Calculated properties

When AgNb2S4 (P3m1) is calculated with r2SCAN+rVV10, the width of the photon-energy range with hyperbolic dispersion is 0.42 eV and the absorptive part ε2 of the interband dielectric function averaged from 800 to 2500 nm is 1.6.

We ran DFT-r2SCAN on Ca2PPd (P21/m, no. 11) and found that its width of the photon-energy range with hyperbolic dispersion is 0.11 eV and its absorptive part ε2 of the interband dielectric function averaged from 800 to 2500 nm is 6.6.

We ran DFT-r2SCAN on Nb12RuSn3 (Pmmm, no. 47) and found that its width of the photon-energy range with hyperbolic dispersion is 0.00 eV and its absorptive part ε2 of the interband dielectric function averaged from 800 to 2500 nm is 63.

We ran r2SCAN+rVV10 on BiHfSe (C2/m, no. 12) and found that its width of the photon-energy range with hyperbolic dispersion is 0.39 eV and its absorptive part ε2 of the interband dielectric function averaged from 800 to 2500 nm is 27.

We ran DFT-r2SCAN on Al2InPd3Y3 (Amm2, no. 38) and found that its width of the photon-energy range with hyperbolic dispersion is 0.00 eV and its absorptive part ε2 of the interband dielectric function averaged from 800 to 2500 nm is 30.

We ran DFT-r2SCAN on LaMgSr2 (P4mm, no. 99) and found that its width of the photon-energy range with hyperbolic dispersion is 0.00 eV and its absorptive part ε2 of the interband dielectric function averaged from 800 to 2500 nm is 33.

When RhInSn3 (C2/m) is calculated with DFT-r2SCAN, the width of the photon-energy range with hyperbolic dispersion is 0.00 eV and the absorptive part ε2 of the interband dielectric function averaged from 800 to 2500 nm is 45.

We ran r2SCAN+rVV10 on Cl4Cs2Hg2Sn (I4/mmm, no. 139) and found that its width of the photon-energy range with hyperbolic dispersion is 2.01 eV and its absorptive part ε2 of the interband dielectric function averaged from 800 to 2500 nm is 1.0.

When Cu4GaNi (C2/m, no. 12) is calculated with DFT-r2SCAN, the width of the photon-energy range with hyperbolic dispersion is 0.00 eV and the absorptive part ε2 of the interband dielectric function averaged from 800 to 2500 nm is 32.

When NbVMo6 (Amm2) is calculated with DFT-r2SCAN, the width of the photon-energy range with hyperbolic dispersion is 0.00 eV and the absorptive part ε2 of the interband dielectric function averaged from 800 to 2500 nm is 35.

When CuMg2Pd2Zn5 (P4/mbm, no. 127) is calculated with DFT-r2SCAN, the width of the photon-energy range with hyperbolic dispersion is 0.00 eV and the absorptive part ε2 of the interband dielectric function averaged from 800 to 2500 nm is 66.

When CuZn2 (Pnma, no. 62) is calculated with DFT-r2SCAN, the width of the photon-energy range with hyperbolic dispersion is 0.00 eV and the absorptive part ε2 of the interband dielectric function averaged from 800 to 2500 nm is 5.1.

When Zn2Ga3Al7 (P2/m) is calculated with DFT-r2SCAN, the width of the photon-energy range with hyperbolic dispersion is 0.00 eV and the absorptive part ε2 of the interband dielectric function averaged from 800 to 2500 nm is 125.

We ran DFT-r2SCAN on Ba2MgAg (Cmcm) and found that its width of the photon-energy range with hyperbolic dispersion is 0.00 eV and its absorptive part ε2 of the interband dielectric function averaged from 800 to 2500 nm is 31.

We ran DFT-r2SCAN on P4Y3Zr (Cmmm, no. 65) and found that its width of the photon-energy range with hyperbolic dispersion is 0.00 eV and its absorptive part ε2 of the interband dielectric function averaged from 800 to 2500 nm is 3.3.

When Ni2Sc3 (R-3, no. 148) is calculated with DFT-r2SCAN, the width of the photon-energy range with hyperbolic dispersion is 0.00 eV and the absorptive part ε2 of the interband dielectric function averaged from 800 to 2500 nm is 44.